transition-state theory on r²SCAN-D4//PBE0-D3(BJ) with Lindemann falloff run on gas-phase reaction AlH(CH3)I → Al(CH3) + HI (remark: the same calculation in ωB97M-V missed its lab check on main-group rates; the saddle lies below the separated products) finished: log10 of the rate constant in s⁻¹ (300 °C, in 100 Pa of N2) = -9.7
RPBE//rev-vdW-DF2 run on atomic B adsorbed on Rh(111) precovered with 13.9 F per nm², 1.01 nm² cell (remark: the same calculation in rev-vdW-DF2 missed its lab check on clean surfaces) finished: formation energy (against BH3(g) and H2(g)) = 0.87 eV, change in adsorption energy from the clean surface (positive if weaker) = 1.83 eV
rev-vdW-DF2 run on pristine α-Al2O3(0001), ordered monolayer of the sulfonic acid C8H18O3S (R-SO3H → RSO3* + H*, R = octyl, H* on a surface anion), molecular coverage 2.56 nm⁻², 1 per periodic cell (remark: not checked against measurements) finished: reaction energy per molecule (from the uncoated surface and the gas, negative if favourable) = -3.39 eV, reaction energy per area (from the uncoated surface and the gas, negative if favourable) = -8.7 eV/nm²
PBE0-D3(BJ)//ωB97X-D3(BJ) run on electron-impact dissociative attachment of MoCl4Br gas forming MoCl3Br and Cl⁻ (remark: not checked against measurements) finished: thermochemical threshold energy at 0 K = -1.66 eV